compound, symmetry, system, theory, remark, electron work function [eV]
MgNbPt2, "P4/mmm, #123", "(110) facet, 6.1 Å thin film", PBEsol, -, 4.42
CaMg2Cu4, I4/mcm, "(101) surface, 11.1 Å film", r2SCAN, -, 3.65
PtPdCu2, -, "(110) film, about 8 Å thick, with silver in place of the outermost copper", LDA, -, 5.17
MoPt4, I4/m, "(100) surface, 9.3 Å film", PBEsol, -, 5.36
Ta5Rh4Pd, "P4/mmm, #123", "(101) facet, 8.4 Å thin film", HSE06, -, 4.02
LuNi, "Pnma, #62", "(010) facet, 4.0 Å thin film", r2SCAN, -, 3.39
MgPtAgGa, "F-43m, #216", "(110) facet, 8.9 Å thin film", MS-PBEl, -, 4.35
Ba2CaNbO6, "C2/m, #12", "(010) facet, 8.9 Å thin film", LDA, doubtful, 5.49